Compound; Case; Functional; Remark; Mean I-Au ICOHP (added I bonded to 2 Au) [eV]; Mean I-Au bond order ICOBI (added I bonded to 2 Au)
initially bare Au(100), after adsorbing 0.7 I per nm²; 1.34 nm² cell; r2SCAN+rVV10; from a provisional projection; -1.56; 0.29